[ωB97M-V/SMD//B3LYP-D4] second transition state for cleavage of the In–P bond in the InP cluster model In(OH)2(H2O)-PH2 by OH⁻ in water, 6 further explicit waters, etchant at 1 mol/L, hydrolysis; at this point: H transfer: IAO-derived charge of the indium center = 1.52 e, IAO charge on the leaving P = -0.44 e